compound; space group; system; functional; result
V3Cr3Ge2; R32; +1.6% biaxial strain in the (0001) plane, other dimensions held; DFT (PBEsol); "N(E) within ~0.2 eV of EF 0.511 states/eV per atom; E_strain 10.06 meV/atom; half-trace of the in-plane stress tensor (compression negative) 7.938 GPa"
NiPtCu6; P4/mmm, tetragonal; -; EAM (force field); wavenumber of the lowest-lying optical phonon at the Brillouin zone centre (negative if imaginary) 96.76 cm⁻¹
Rb3SF; Pm-3m; -; MS2; enthalpy of formation -1.67 eV atom⁻¹
Fe2MnPd; Fm-3m, cubic; P = 10 GPa; SevenNet-l3i5 (machine-learned potential); cell volume per atom 12.0 Å3/atom
zinc selenate; I41/a, tetragonal; under uniaxial strain of -0.75% in the [100] direction; r²SCAN+D3(BJ); median energy of optical transitions 9.814 eV
FeC4N6; P42/mnm; -; PET-OMat-S+D3(BJ) (machine-learned potential); enthalpy of formation 0.22 eV atom⁻¹
Rb2AgLuF6; Fm-3m; -; PET-MAD-S 1.6 (machine-learned potential); "aggregate compressional wave velocity VP 3.523 km s⁻¹; transverse elastic wave velocity in the polycrystal 1.652 km s⁻¹; Debye temperature from elastic wave velocities 210.1 K"
CdHgSSe; P3m1, trigonal; (0001) in-plane biaxial strain of -2.4%, no out-of-plane cell relaxation; DFT (r2SCAN); wavenumber of the lowest-lying optical phonon at the Brillouin zone centre (negative if imaginary) 19.11 cm⁻¹
C4H9As7; P21/m, monoclinic; -; r²SCAN+D4; enthalpy of formation 0.26 eV atom⁻¹
CsCuF3; P4/mbm, tetragonal; -; DFT (PBEsol); magnetization M 0.04 μB/atom
Pd5Si2; C2/c; at 2 GPa; DFT (r2SCAN); cell volume per atom 14.6 Å3/atom
KCdCl2Br; P4/mmm, tetragonal; -; hybrid DFT (HSE06); K0 31 GPa